- Pd₄Si₃Sr₂ (Cmce): r²SCAN hyperbolic bandwidth 0.00 eV, ⟨ε_2^inter⟩ (800–2500 nm) 35
- CrFeNi₂ (I4̄m2): r²SCAN hyperbolic bandwidth 0.00 eV, ⟨ε_2^inter⟩ (800–2500 nm) 38
- Ta₂W (Cmcm): r²SCAN hyperbolic bandwidth 0.00 eV, ⟨ε_2^inter⟩ (800–2500 nm) 35
- Rh₂SrZn₂ (I4/mmm): r²SCAN hyperbolic bandwidth 0.00 eV, ⟨ε_2^inter⟩ (800–2500 nm) 28
- PdRh₃Zn₄ (I4/mmm): r²SCAN hyperbolic bandwidth 0.00 eV, ⟨ε_2^inter⟩ (800–2500 nm) 21
- TiV₂ (P6₃/mmc): r²SCAN hyperbolic bandwidth 0.00 eV, ⟨ε_2^inter⟩ (800–2500 nm) 55
- Au₂Ga₃Pd (Pmc2₁): r²SCAN hyperbolic bandwidth 0.00 eV, ⟨ε_2^inter⟩ (800–2500 nm) 50
- Mg3Cu4Al7 (C2/m): r²SCAN hyperbolic bandwidth 0.00 eV, ⟨ε_2^inter⟩ (800–2500 nm) 63
- Bi₃InPd₄Sr₂ (P4̄m2): r²SCAN+rVV10 hyperbolic bandwidth 0.00 eV, ⟨ε_2^inter⟩ (800–2500 nm) 33
- Cu₁₀MgSr (Pmmm): r²SCAN hyperbolic bandwidth 0.00 eV, ⟨ε_2^inter⟩ (800–2500 nm) 40
- Ag₂Au₅Pt₂ (P1̄): r²SCAN hyperbolic bandwidth 0.00 eV, ⟨ε_2^inter⟩ (800–2500 nm) 29
- Ba2YZn6 (P6/mmm): r²SCAN hyperbolic bandwidth 0.00 eV, ⟨ε_2^inter⟩ (800–2500 nm) 37